DFT results

C13H13Cl2CuN3OS (#2) | r²SCAN+rVV10 | Bader volume averaged over N sites 12.7 Å3 | Bader volume averaged over H sites 5.7 Å3 | Bader volume averaged over Cu sites 11.5 Å3 | Bader volume averaged over C sites 9.7 Å3 | Bader volume averaged over O sites 14.0 Å3 | Bader volume averaged over S sites 26.8 Å3
Ag5MgCl12 (#12) | r²SCAN+rVV10 | Bader volume averaged over Ag sites 16.5 Å3 | Bader volume averaged over Mg sites 5.5 Å3 | Bader volume averaged over Cl sites 27.4 Å3